DFT results

Cl diffusion along the Σ17 (410)[001] symmetric tilt grain boundary in fcc Cu was studied in PBEsol (remark: the same calculation in r2SCAN missed its lab check), where its activation energy including any defect formation (along [1-40]) equals 1.68 eV.

Al diffusion along the Σ3 (110) twist grain boundary in bcc Mo was studied in RPBE (remark: the same calculation in r2SCAN missed its lab check), where its activation energy including any defect formation (along [1-12]) equals 3.41 eV, its activation energy including any defect formation (along [1-1-1]) equals 3.22 eV, its activation energy in the easiest direction minus the bulk's equals -0.77 eV and its activation energy in the easiest direction minus the bulk's, plus the segregation energy equals -0.74 eV.

Ti migration along the hcp Ru (11-21)[1-100] symmetric tilt GB was studied in RPBE (remark: the same calculation in r2SCAN missed its lab check), where its activation energy including any defect formation (along [1-100]) equals 3.03 eV, its activation energy including any defect formation (along [11-2-6]) equals 3.05 eV, its activation energy in the easiest direction minus the bulk's equals -1.69 eV and its activation energy in the easiest direction minus the bulk's, plus the segregation energy equals -2.08 eV.

Within RPBE, diffusion of Si atoms along the Σ5 (310) symmetric tilt grain boundary ([001] tilt axis) in bcc W (remark: the same calculation in r2SCAN missed its lab check) is found to have an activation energy including any defect formation (along [001]) of 2.33 eV, an activation energy including any defect formation (along [1-30]) of 2.33 eV, an activation energy in the easiest direction minus the bulk's of -2.36 eV and an activation energy in the easiest direction minus the bulk's, plus the segregation energy of -3.40 eV.

Within r2SCAN, Ag diffusion in bulk Rh (remark: this method missed its lab check) is found to have an activation energy including any defect formation of 3.46 eV.